Computed values

Q: What does BEEF-vdW on rev-vdW-DF2 geometries give for an ordered monolayer of the phosphonic acid C11H25O3P (R-PO(OH)2 → RPO3H* + ½ H2, R = undecyl) on bare Cu(111) (5.21 molecules per nm², 2 per cell) (remark: not checked against measurements)?
A: The reaction energy per molecule relative to the uncoated surface and gas-phase molecules (negative = favorable) is -1.31 eV and the Φ_bare is 4.99 eV.